DFT results

CH3OH adsorbed on Ir(211) precovered with 1.6 acac per nm², 1.82 nm² cell, acac: acetylacetonate by rev-vdW-DF2 (remark: this method missed its lab check on clean surfaces; the layer has a lower arrangement that the search missed; the search may have missed a lower arrangement of the layer) => adsorption energy (negative if bound) -1.09 eV
Rh(acac)(cod) adsorbed on Rh(100), acac: acetylacetonate, cod: 1,5-cyclooctadiene by r2SCAN+rVV10//rev-vdW-DF2 (remark: the same calculation in rev-vdW-DF2 missed its lab check; some starts fell apart, so it may be short-lived) => adsorption energy (negative if bound) -4.00 eV, formation energy (against Rh(s), CH4(g), H2O(g) and H2(g)) 11.15 eV